Ag2Zn2TeO6 (space group C2/m, no. 12) was studied in HSE06 hybrid DFT, where its median optical excitation energy equals 9.158 eV.
Mg2AgGaS4 (space group I-42m) was studied in DFT (PBEsol), where its median optical excitation energy equals 6.214 eV.
Within M11, BaSrGeS4 (space group P21/m, no. 11) is found to have a median optical excitation energy of 12.18 eV.
Within r2SCAN0, Al3Ga5C6 (space group Pm, no. 6) is found to have a median optical excitation energy of 7.233 eV.
Within DFT (PBEsol), NaLiMg4In2Se8 (space group Pm, no. 6) is found to have a median optical excitation energy of 5.355 eV and a NaMg2InSe4–LiMg2InSe4 mixing energy (Ama2 endmembers as reference) of 4.226 meV/atom.
Within M08-HX, HgGeO3 (space group R-3c, no. 167) is found to have a median optical excitation energy of 14.38 eV.
Within HSE06+BSE, RhPS (space group P213) is found to have a median optical excitation energy of 4.024 eV.
Within HSE06 hybrid DFT, Cd2Ta2O7 (space group C2/m) is found to have a median optical excitation energy of 9.746 eV.
Within r2SCAN meta-GGA, Cu2ZnSiSe4 (copper zinc silicon selenide) (space group Fmm2, no. 42) is found to have a median optical excitation energy of 4.875 eV.
Within HSE06+BSE, Li8ZnCdN4 (space group P2/m, no. 10) is found to have a median optical excitation energy of 4.743 eV.
Within r2SCAN meta-GGA, CuAlBr4 (space group C2) is found to have a median optical excitation energy of 8.607 eV.
Within RS-DDH, Cs2TeCl4I2 (space group I4/mmm) is found to have a median optical excitation energy of 7.311 eV.